GGA-PBEsol gives Fe on Al's site next to a vacancy of Al in wurtzite AlN in P63mc (in the lowest form on its migration path) (remark: a rival form or path lies close; not checked against measurements) a relaxation volume (charge state -3, electron reservoir at the VBM) of 8.0 Å^3 and a relaxation volume ΔV_rel of the -3 charge state, Fermi energy at the conduction band edge of -11.8 Å^3. GGA-PBEsol predicts that interstitial magnesium in cubic AsB (in the most stable geometry along its diffusion pathway) (remark: not checked against measurements) has a relaxation volume (charge state +2, electron reservoir at the VBM) of 17.8 Å^3 and a relaxation volume ΔV_rel of the +2 charge state, Fermi energy at the conduction band edge of 15.5 Å^3. r2SCAN meta-GGA predicts that an aluminum interstitial in Al₂Lu in Fd3̄m, no. 227 ((Al-Al)_Al dumbbell interstitial, ~⟨10-1⟩ orientation) has an Ω_rel (supercell size: 96 sites) of 27.2 Å^3 and a Bader charge of the Al interstitial of -0.86 e. HSE06 hybrid DFT gives interstitial As in rutile GeO2 in P42/mnm (in the lowest form on its migration path) (remark: a rival form or path lies close; not checked against measurements) a relaxation volume (charge state +3, electron reservoir at the VBM) of 24.1 Å^3 and a relaxation volume ΔV_rel of the +3 charge state, Fermi energy at the conduction band edge of 49.5 Å^3. r2SCAN meta-GGA gives Cu on Si's site in 3C-SiC in F-43m (in its lowest form at each charge) (remark: the spin is unsure; not checked against measurements) a relaxation volume (charge state +1, electron reservoir at the VBM) of 2.7 Å^3, a relaxation volume ΔV_rel of the +1 charge state, Fermi energy at the conduction band edge of 2.2 Å^3, a gradient of formation energy against tensile biaxial strain, (001) plane, charge +1, p-type limit (E_F at VBM) of -51 meV/%, a minimum ∂E_form/∂ε over orientations, uniaxial tension along [110] with lateral relaxation, charge state +1, Fermi level at E_v of -49 meV/% and a maximum strain derivative of the defect formation energy over orientations, uniaxial tension along [110], charge state +1, Fermi level at the VBM of -5 meV/%. r2SCAN meta-GGA gives a zirconium atom occupying a ruthenium lattice site in AlRu in Pm3̄m, no. 221 an Ω_rel (supercell size: 216 sites) of 11.1 Å^3, a d_min(defect–Al) of 2.80 angstrom and a Bader net charge of the zirconium atom forming the defect of 1.31 e. HSE06 hybrid DFT predicts that interstitial nickel in monoclinic HfO₂ (in the most stable geometry along its diffusion pathway) (remark: not checked against measurements) has a defect relaxation volume for q = 0 of 4.7 Å^3. r2SCAN meta-GGA predicts that N on O's site in α-Al2O3 in R-3c (in its lowest form at each charge) (remark: not checked against measurements) has a relaxation volume (charge state -1, electron reservoir at the VBM) of 3.2 Å^3, a relaxation volume ΔV_rel of the -1 charge state, Fermi energy at the conduction band edge of -4.8 Å^3, a gradient of formation energy against tensile biaxial strain, (001) plane, charge -1, p-type limit (E_F at VBM) of -168 meV/%, a minimum ∂E_form/∂ε over orientations, uniaxial tension along [100] with lateral relaxation, charge state -1, Fermi level at E_v of -65 meV/% and a maximum strain derivative of the defect formation energy over orientations, uniaxial tension along [100], charge state -1, Fermi level at the VBM of -49 meV/%. HSEsol predicts that an aluminum atom occupying a zinc lattice site neighboring a lithium atom occupying a zinc lattice site in GaInO₄Zn in P2/m, no. 10 (cation-ordered phase, lowest-total-energy configuration at each defect charge) (remark: not checked against measurements) has a relaxation volume (charge state +1, electron reservoir at the VBM) of -3.8 Å^3 and a relaxation volume ΔV_rel of the +1 charge state, Fermi energy at the conduction band edge of -0.2 Å^3. HSEsol predicts that interstitial H in C in Fd-3m (in its lowest form at each charge) has a relaxation volume (charge state -1, electron reservoir at the VBM) of 5.3 Å^3, a relaxation volume ΔV_rel of the -1 charge state, Fermi energy at the conduction band edge of 4.4 Å^3, a gradient of formation energy against tensile biaxial strain, (001) plane, charge -1, p-type limit (E_F at VBM) of -275 meV/%, a minimum ∂E_form/∂ε over orientations, uniaxial tension along [110] with lateral relaxation, charge state -1, Fermi level at E_v of -271 meV/% and a maximum strain derivative of the defect formation energy over orientations, uniaxial tension along [110], charge state -1, Fermi level at the VBM of -2 meV/%. r2SCAN meta-GGA predicts that Sn on Ti's site in C54 TiSi2 in Fddd (remark: not checked against measurements) has a relaxation volume of 11.1 Å^3, a slope of the defect formation energy versus biaxial strain in the (001) plane (tensile positive) of -126 meV/% and a slope of defect formation energy vs. axial tensile strain, uniaxial stress in the [100] direction of -20 meV/%. r2SCAN meta-GGA predicts that a nitrogen atom occupying a phosphorus lattice site neighboring an indium vacancy in InP (lowest-energy structure taken separately for each charge) has a relaxation volume (charge state -3, electron reservoir at the VBM) of -33.3 Å^3, a relaxation volume ΔV_rel of the -3 charge state, Fermi energy at the conduction band edge of -74.3 Å^3, a gradient of formation energy against tensile biaxial strain, (001) plane, charge -3, p-type limit (E_F at VBM) of 129 meV/%, a minimum ∂E_form/∂ε over orientations, uniaxial tension along [110] with lateral relaxation, charge state -3, Fermi level at E_v of 46 meV/% and a maximum strain derivative of the defect formation energy over orientations, uniaxial tension along [110], charge state -3, Fermi level at the VBM of 82 meV/%. HSE06 hybrid DFT gives a copper atom occupying a zinc lattice site in OZn (lowest-energy structure taken separately for each charge) (remark: not checked against measurements) a relaxation volume (charge state +1, electron reservoir at the VBM) of 0.6 Å^3, a relaxation volume ΔV_rel of the +1 charge state, Fermi energy at the conduction band edge of 3.2 Å^3, a gradient of formation energy against tensile biaxial strain, (001) plane, charge +1, p-type limit (E_F at VBM) of -42 meV/%, a minimum ∂E_form/∂ε over orientations, uniaxial tension along [100] with lateral relaxation, charge state +1, Fermi level at E_v of -34 meV/% and a maximum strain derivative of the defect formation energy over orientations, uniaxial tension along [100], charge state +1, Fermi level at the VBM of 5 meV/%. RPBE gives Ta on Rh's site next to a vacancy of Rh in Rh in Fm-3m (in the lowest form on its migration path) (remark: a rival form or path lies close; the same calculation in PBEsol missed its lab check) a relaxation volume of -1.6 Å^3. r2SCAN meta-GGA predicts that Cr on Ir's site in fcc Ir in Fm-3m (remark: the same calculation in PBEsol missed its lab check) has a relaxation volume of -1.5 Å^3, a slope of the defect formation energy versus biaxial strain in the (111) plane (tensile positive) of 53 meV/% and a slope of defect formation energy vs. axial tensile strain, uniaxial stress in the [100] direction of 16 meV/%. r2SCAN meta-GGA predicts that a silicon interstitial in Rh₂Si in Pnma, no. 62 (remark: a host atom left its site as it relaxed; may depend on the cell's size) has an Ω_rel (supercell size: 192 sites) of 19.7 Å^3, a d_min(defect–Rh) of 2.10 angstrom and a Bader net charge of the silicon atom forming the defect of 1.52 e.